Computed values

formula; symmetry; system; theory; remark; magnetization M [μB/atom]; measured
CrN; I4/mmm; -; HSE03; -; 0.00; -
Cu3Au-type Pt3Mn; -; spins alternating (111) planes; PBE; -; 0.00; Pt3Mn (Cu3Au type, Pm-3m): saturation moment per atom 1.03 μB (77 K)
CoFe; P-6m2; -; r2SCAN; not the ground state; 2.27; CoFe (CuZn type, Pm-3m): saturation moment per atom 2.35 μB (0 K, ordered state)
VRh3O6; Cmmm; -; r2SCAN; -; 0.29; -
VZrS4; -; isolated sheet; PBEsol; -; 0.16; -
Rb5Co2FeO6; I-42d; -; r2SCAN; -; 0.07; -
TaNiAgO4; P4322; -; PBE+U; -; 0.00; -
TiBrCl; Imma; -; LDA+U; -; 0.67; -
NaTiSSe; Pmm2; +2% biaxial strain in the (001) plane; HSE06; -; 0.25; -
H12CrAs4Cl2I; C2/m; -; PBEsol; -; 0.15; -
TiCo; Pm-3m; on the lattice of CoAl; r2SCAN; doubtful; 0.44; -
Cu2Pt7Co3Fe2; P4mm; -; PW91; -; 0.97; -